Computed values

With rev-vdW-DF2, we obtain for 3R graphite (carbon) ([11-20] axis strained by +1.5%, remaining dimensions unchanged) an E_strained − E_unstrained of 6.216 meV per atom and a σ (uniaxial, tension positive) of 15.18 GPa.
With MACE-MPA-0 (machine-learned potential), we obtain for Ti2HfVN4 [R3m] (+3% biaxial strain in the (0001) plane) an E_strained − E_unstrained of 22.35 meV per atom and an average in-plane stress (σ_xx + σ_yy)/2 (tensile > 0) of 11.96 GPa.
With DFT-r2SCAN, we obtain for Hg3Cu7 [C2/m] (+1.5% uniaxial strain along [001]) (remark: doubtful) an E_strained − E_unstrained of 0.807 meV per atom.
With SevenNet-l3i5 (machine-learned potential), we obtain for Sc3IrO6 [R-3] (+1% biaxial strain in the (0001) plane, other dimensions held) an E_strained − E_unstrained of 2.899 meV per atom and an average in-plane stress (σ_xx + σ_yy)/2 (tensile > 0) of 3.746 GPa.
With PET-OMat-S (machine-learned potential), we obtain for In2Zn2As2SeS [Pm, no. 6] (shear strain of +1.12% between the [100] and [010] directions) an E_strained − E_unstrained of 0.178 meV per atom and a tangential stress of 0.183 GPa.
With PET-OMAD-S (machine-learned potential), we obtain for Al3N2As [Cmc21] (+1.5% biaxial strain in the (001) plane) an E_strained − E_unstrained of 5.577 meV per atom and an average in-plane stress (σ_xx + σ_yy)/2 (tensile > 0) of 4.334 GPa.
Calculations on Al6VTa [Cmmm, no. 65] (-2% biaxial strain parallel to (010)) with PET-OMat-S (machine-learned potential) yield an E_strained − E_unstrained of 12.32 meV per atom and an average in-plane stress (σ_xx + σ_yy)/2 (tensile > 0) of -6.700 GPa.
With DFT-r2SCAN, we obtain for Si2GeSn [P2/m] (+1.5% biaxial strain in the (010) plane, other dimensions held) an E_strained − E_unstrained of 5.442 meV per atom and an average in-plane stress (σ_xx + σ_yy)/2 (tensile > 0) of 2.457 GPa.
Calculations on post-perovskite magnesium metagermanate ((001) in-plane biaxial strain of +1%, no out-of-plane cell relaxation) with DFT-r2SCAN yield an E_strained − E_unstrained of 2.303 meV per atom and an average in-plane stress (σ_xx + σ_yy)/2 (tensile > 0) of 4.596 GPa.
Calculations on ScICl [P1] (+1.5% biaxial strain in the (001) plane, other dimensions held) with r²SCAN+D3(BJ) yield an E_strained − E_unstrained of 2.464 meV per atom and an average in-plane stress (σ_xx + σ_yy)/2 (tensile > 0) of 1.087 GPa.
With DFT-r2SCAN, we obtain for BiIn3Ag12 [Im-3m, no. 229] (under uniaxial strain of -2.4% in the [001] direction) an E_strained − E_unstrained of 0.589 meV per atom and a σ (uniaxial, tension positive) of -0.203 GPa.
Calculations on silicon-III (under uniaxial strain of +3.6% in the [001] direction) with WC yield an E_strained − E_unstrained of 11.51 meV per atom and a σ (uniaxial, tension positive) of 5.541 GPa.